DFT results

crystal, symmetry, theory, "E_onset (direct absorption, α = 1/μm) [eV]", calculated absorption onset relative to the band gap [eV], "E_onset (direct absorption, α = 10/μm) [eV]", α at 589 nm (direct transitions only) [per μm], ideal solar conversion efficiency of a 0.5 micron thick PV cell without phonon-assisted absorption [%]
Cs₂RbCa₂F₇, "I4/mmm, No. 139", r2SCAN shifted to the HSE06 gap, 8.49, 0.20, 9.46, 0.00, 0.0
NaYbP₂O₇, "P2₁/c, No. 14", r2SCAN shifted to the HSE06 gap, 5.05, 0.04, 11.34, 0.00, 0.0
NaNiF₃, "Pnma, No. 62", r2SCAN+U shifted to the HSE06 gap, 6.52, 0.24, 6.64, 0.00, 0.0
NaLiTeCl₆, "P-31c, No. 163", r2SCAN+rVV10 shifted to the HSE06 gap, 4.00, 0.06, 4.00, 0.00, 0.0
BaLa2Cr2TiO9, Cmmm, r2SCAN+U shifted to the HSE06 gap, 3.53, 0.05, 3.96, 0.00, 1.2
BaAs₂O₆, "P-31m, No. 162", r2SCAN shifted to the HSE06 gap, 5.99, 0.53, 6.33, 0.00, 0.0
YPdF5, P-1, r2SCAN shifted to the HSE06 gap, 3.89, 0.11, 7.26, 0.00, 0.1
MgV4O10, P-1, r2SCAN+U shifted to the HSE06 gap, 3.26, 0.18, 3.49, 0.00, 2.3
Ag2GeF6, P21/c, r2SCAN shifted to the HSE06 gap, 4.73, 0.76, 6.86, 0.00, 0.0
CsLi₂Cd₂Cl₇, "I4/mmm, No. 139", r2SCAN+rVV10 shifted to the HSE06 gap, 4.39, 0.48, 5.71, 0.00, 0.0
VO(AsO₄), "P2₁/c, No. 14", r2SCAN shifted to the HSE06 gap, 4.02, 0.04, 4.10, 0.00, 0.0
Ba₂CrF₆, "Cmce, No. 64", r2SCAN+U shifted to the HSE06 gap, 4.18, 0.08, 4.23, 0.00, 0.0
BiNi₂BP₂O₁₀, "P2₁/m, No. 11", r2SCAN+U shifted to the HSE06 gap, 5.57, 0.21, 6.02, 0.00, 0.0
Tl₂CdF₄, "I4/mmm, No. 139", r2SCAN shifted to the HSE06 gap, 4.86, 0.08, 5.17, 0.00, 0.0
MnAlF₅, "Immm, No. 71", r2SCAN+U shifted to the HSE06 gap, 6.71, 0.67, 8.26, 0.00, 0.0
C₁₂H₈CdN₄O₂, "P2₁/c, No. 14", r2SCAN+rVV10 shifted to the HSE06 gap, 2.98, 0.01, 3.08, 0.00, 4.7
K3Al4(PO4)2F9, P21/m, r2SCAN shifted to the HSE06 gap, 9.04, 1.49, 9.77, 0.00, 0.0
BaSr₂CoF₈, "P2/m, No. 10", r2SCAN+U shifted to the HSE06 gap, 6.27, 0.73, 8.00, 0.00, 0.0
C₁₀H₁₁N₃O₂S, "Cc, No. 9", r2SCAN+rVV10 shifted to the HSE06 gap, 4.24, 0.03, 4.42, 0.00, 0.0
C₂H₇N₇O, "P2₁/c, No. 14", r2SCAN+rVV10 shifted to the HSE06 gap, 5.62, 0.16, 5.70, 0.00, 0.0
C₈H₂₀Cl₃NPd, "Immm, No. 71", r2SCAN+rVV10 shifted to the HSE06 gap, 3.72, 0.37, 4.31, 0.00, 0.4
ReOF₄, "C2/c, No. 15", r2SCAN+rVV10 shifted to the HSE06 gap, 3.26, 0.19, 6.66, 0.00, 2.1
CaMgSi₂O₆, "C2/c, No. 15", r2SCAN shifted to the HSE06 gap, 6.98, 0.48, 8.16, 0.00, 0.0
CuSeO₃, "Pbca, No. 61", r2SCAN shifted to the HSE06 gap, 3.48, 0.02, 3.53, 0.00, 1.4
CsInSiO₄, "Imm2, No. 44", r2SCAN shifted to the HSE06 gap, 4.82, 0.37, 5.53, 0.00, 0.0
CuAlF₆, "R-3, No. 148", r2SCAN shifted to the HSE06 gap, 3.88, 0.06, 4.02, 0.00, 0.1
Li₂Co(CO₃)₂, "P2₁/c, No. 14", r2SCAN+U shifted to the HSE06 gap, 5.88, 1.01, 6.16, 0.00, 0.0
Hf₂ON₂, "P1, No. 1", r2SCAN shifted to the HSE06 gap, 3.68, 0.66, 4.09, 0.00, 1.0
NaAg2AsCl6, R3, r2SCAN+rVV10 shifted to the HSE06 gap, 4.19, 0.08, 4.30, 0.00, 0.0
YAgS₂, "P2/m, No. 10", r2SCAN shifted to the HSE06 gap, 3.16, 0.17, 3.62, 0.00, 3.4
RaSiN₂, "Cmce, No. 64", r2SCAN shifted to the HSE06 gap, 4.42, 0.61, 4.71, 0.00, 0.0
Ba₂CuZnCr₂F₁₄, "C2/c, No. 15", r2SCAN+U shifted to the HSE06 gap, 4.77, 0.40, 4.98, 0.00, 0.0